Task: estimate the CCSD(T)//ωB97X-D3(BJ) result for the gas-phase dissociative ionization e⁻ + LaEt2(OH) → LaEt(OH) + C2H5⁺ + 2 e⁻ (remark: not checked against measurements).
Answer: thermochemical threshold at 0 K 10.61 eV

Task: estimate the PBE0-D3(BJ)//ωB97X-D3(BJ) result for the gas-phase ion-pair formation e⁻ + AsMe2(tBu) → AsMe(tBu)⁺ + CH3⁻ + e⁻ (remark: not checked against measurements).
Answer: thermochemical threshold at 0 K 10.03 eV

Q: What does PBE0-D3(BJ)//ωB97X-D3(BJ) give for the gas-phase dissociative ionization e⁻ + Sc(allyl)3 → Sc(allyl)2 + allyl⁺ + 2 e⁻ (remark: not checked against measurements)?
A: The thermochemical threshold at 0 K is 11.00 eV.

Task: estimate the CCSD(T)//ωB97X-D3(BJ) result for the gas-phase dissociative electron attachment e⁻ + BMe3(PMe3) → BMe2(PMe3) + CH3⁻ (remark: not checked against measurements).
Answer: thermochemical threshold at 0 K 3.58 eV

Q: What does B2GP-PLYP-D3(BJ)//ωB97X-D3(BJ) give for gas-phase electron-impact loss of the hmds ligand as a rearranged cation from ZrCl3(hmds), leaving neutral ZrCl3 with 2 e⁻ in the final state (hmds: bis(trimethylsilyl)amido) (remark: not checked against measurements)?
A: The thermochemical threshold at 0 K is 10.47 eV.

Task: estimate the CCSD(T)//ωB97X-D3(BJ) result for the gas-phase dissociative electron attachment e⁻ + AsMe2Ph → AsMe2⁻ + Ph (remark: not checked against measurements).
Answer: thermochemical threshold at 0 K 2.56 eV

Task: estimate the B2GP-PLYP-D3(BJ)//ωB97X-D3(BJ) result for the gas-phase dissociative ionization e⁻ + MnCp(CO)(NH3) → MnCp(CO)⁺ + NH3 + 2 e⁻ (remark: not checked against measurements; a ground state's spin is unsure; spin-contaminated).
Answer: thermochemical threshold at 0 K 6.30 eV

Task: estimate the B2GP-PLYP-D3(BJ)//ωB97X-D3(BJ) result for the gas-phase ion-pair formation e⁻ + Ta(NtBu)(NMe2)3 → Ta(NtBu)(NMe2)2⁻ + NMe2⁺ (rearranged) + e⁻ (remark: not checked against measurements).
Answer: thermochemical threshold at 0 K 9.31 eV

Task: estimate the r2SCAN-D4//ωB97X-D3(BJ) result for the gas-phase ion-pair formation e⁻ + Ti(OMe)4(AsH3) → Ti(OMe)4⁻ + AsH3⁺ + e⁻ (remark: not checked against measurements).
Answer: thermochemical threshold at 0 K 9.78 eV

Task: estimate the ωB97M-V//ωB97X-D3(BJ) result for the gas-phase ion-pair formation e⁻ + Sc(iPr)Cl2 → Sc(iPr)Cl⁺ + Cl⁻ + e⁻ (remark: not checked against measurements).
Answer: thermochemical threshold at 0 K 7.57 eV

Task: estimate the CCSD(T)//ωB97X-D3(BJ) result for the gas-phase dissociative ionization e⁻ + Ta(NMe2) → Ta + NMe2⁺ (rearranged) + 2 e⁻ (remark: not checked against measurements; an atom's spin-orbit lowering may be too small).
Answer: thermochemical threshold at 0 K 9.30 eV

Task: estimate the B2GP-PLYP-D3(BJ)//ωB97X-D3(BJ) result for the gas-phase dissociative electron attachment e⁻ + Nb(CF3)Cl4 → NbCl4 + CF3⁻ (remark: not checked against measurements).
Answer: thermochemical threshold at 0 K -0.11 eV

Q: What does ωB97M-V//ωB97X-D3(BJ) give for the gas-phase dissociative electron attachment e⁻ + As(OH)(OiPr)2 → As(OH)(OiPr)⁻ + OiPr (remark: not checked against measurements)?
A: The thermochemical threshold at 0 K is 2.54 eV.

Task: estimate the B2GP-PLYP-D3(BJ)//ωB97X-D3(BJ) result for the gas-phase dissociative ionization e⁻ + SbH2(NEt2) → SbH(NEt2)⁺ + H + 2 e⁻ (remark: not checked against measurements).
Answer: thermochemical threshold at 0 K 8.97 eV

Task: estimate the r2SCAN-D4//ωB97X-D3(BJ) result for the gas-phase dissociative ionization e⁻ + RuH(iPr-amd)(CO)2 → RuH(CO)2⁺ + iPr-amd + 2 e⁻ (iPr-amd: N,N'-diisopropylacetamidinato) (remark: not checked against measurements).
Answer: thermochemical threshold at 0 K 11.69 eV

Q: What does PBE0-D3(BJ)//ωB97X-D3(BJ) give for the gas-phase dissociative ionization e⁻ + MoCl2(NCMe)2 → MoCl(NCMe)2⁺ (rearranged) + Cl + 2 e⁻ (NCMe: acetonitrile) (remark: not checked against measurements)?
A: The thermochemical threshold at 0 K is 9.60 eV.